First-principles data

| Compound | Symmetry | Case | Functional | Remark | Result |
|---|---|---|---|---|---|
| hydroxylated m-HfO₂(-111) with terminal and bridging OH coverages of 2.3 and 2.3 nm⁻² | - | V atom (in Cl2OV; bonded to O and 2 Cl, and to 2 O of the surface) of the adsorbed product of the step O-H* + VOCl3 → O-VOCl2* + HCl, adsorption density 0.76 nm⁻² | r²SCAN on r²SCAN+rVV10 geometries | the product may have lower forms; less sure, as electrons probably drifted into a level that the hole pulls down | Bader charge on V in the core-hole state, including the charge of the hole 1.80 e; number of electrons gained by the adsorbate on core-hole formation from Bader analysis, which overestimates the charge transfer 0.67 |
| 4H-silicon carbide | - | scandium on the silicon site next to vanadium on the silicon site, 4H polytype, charge 0, on the Si site with 4 C at 1.88 to 1.89 Å and the Si site with 4 C at 1.89 to 1.90 Å, atom: V with 4 C at 1.83 to 1.96 Å, part of the defect | r2SCAN | - | ground-state Bader charge of V 1.58 e |
| TiN | Fm-3m | V on Ti's site | r2SCAN | - | Bader charge on V 1.58 e; V site moment, m(V) 1.54 Bohr magnetons; relaxation volume -0.8 Å3; nearest V–N separation 2.12 Å |
| nickel monoaluminide | #221 | vanadium diffusing by the vacancy mechanism, substituting for Al, as a complex with a vacant Al site | r2SCAN | in the lowest pair an atom of Ni has filled the Al vacancy and left its own site empty | Q_Bader(V), lowest-energy state 1.09 e; magnetic moment of the vanadium atom in the minimum-energy configuration 0 Bohr magnetons; ground-state relaxation volume -5.7 Å3; d_min(V-Ni) in the lowest-energy configuration 2.41 Å; d_min(V-Al) in the lowest-energy configuration 2.88 Å |
| added V atom in a-TaC | - | initially placed in the largest voids and relaxed, averaged over sites | r2SCAN | a learned potential made the glass | q_Bader(V) at the lowest-barrier saddle point 1.10 e; V_Bader(V) at the lowest-barrier saddle point 10.5 Å3; on-site magnetic moment of vanadium at the saddle point of the lowest-activation-energy hop 0.5 Bohr magnetons; minimum V–neighbour separation at the saddle point of the most facile hop 1.99 Å |
| dinickel silicide | #62 | one added atom of vanadium, on a Ni site, having kicked out the Ni atom | r2SCAN | - | Bader charge on V 1.10 e; V site moment, m(V) 1.50 Bohr magnetons; relaxation volume 22.5 Å3; nearest V–Si separation 2.46 Å; nearest V–Ni separation 2.59 Å |
| added V atom in a-Ru₅₀Ti₅₀ | - | initially placed in the largest voids and relaxed, averaged over sites | r2SCAN | a learned potential made the glass | net atomic charge of V at its resting site from Bader analysis 0.66 e; QTAIM atomic volume of V at the equilibrium position 11.6 Å3; magnetic moment of V at rest (not at a saddle point) 0 Bohr magnetons; first-neighbour distance of the V atom at its local energy minimum 2.36 Å |
| RuSi | Pm-3m | V migration by the vacancy mechanism, on Ru's site, paired with a vacancy of Ru | r2SCAN | - | Q_Bader(V), lowest-energy state 0.90 e; magnetic moment of the vanadium atom in the minimum-energy configuration 1.71 Bohr magnetons; ground-state relaxation volume -4.2 Å3; d_min(V-Si) in the lowest-energy configuration 2.54 Å; d_min(V-Ru) in the lowest-energy configuration 2.89 Å |
| one V atom on free-standing monolayer 1H-WSe2 with O in place of one Se of the upper face | - | where it lands from below | r²SCAN+rVV10 | - | Bader charge of V 0.85 e; Hirshfeld-partitioned spin magnetization on V 3.40 Bohr magnetons; net spin moment 5 Bohr magnetons; minimum V–Se separation 2.43 Å; minimum V–W separation 3.00 Å |